DFT results

## bilayer of BiTeI (Te-Bi-I from the bottom) in AbC AcB stacking, sites lettered from the bottom, anions in capitals
HSE06 on r2SCAN+rVV10 geometries results
remark: not checked against measurements
calculated E$_{gap}$: 1.67 eV

## perovskite SrTiO$_{3}$/BaZrO$_{3}$ (111) superlattice, 2 and 2 cation planes in turn, stress-free, space group P1
r2SCAN+rVV10 results
remark: not checked against measurements
calculated E$_{gap}$: 2.76 eV

## rutile cell of 16 TiO$_{2}$ formula units in which 1 B and 1 Ta occupy Ti sites, lowest arrangement found, stress-free, space group P1
DD-PBE0 on r2SCAN+rVV10 geometries results
remark: not checked against measurements; the rutile cell can't hold a distortion that may lower it
calculated E$_{gap}$: 3.25 eV

## La,Ta co-doped antipolar orthorhombic Pbca Hf$_{0.5}$Zr$_{0.5}$O$_{2}$ with 6.25% La and 6.25% Ta on the cation sites, clamped to the polar phase's (001) plane at +2% biaxial strain, in its own lowest orientation, one quasi-random Hf14Zr14La2Ta2O64 cell
r2SCAN+rVV10 results
remark: not checked against measurements
calculated E$_{gap}$ (counting any defect levels): 3.93 eV